Simulation summary

Calculations on Ta2NiH12 (space group P-1) with MS-PBEl (remark: doubtful: it includes the strain energy of another functional's geometry) yield an enthalpy of formation of 0.25 eV per atom.

With MACE-MPA-0 (machine-learned potential), we obtain for Zr4FeNiAs2 (space group Pm) an enthalpy of formation of -0.76 eV per atom.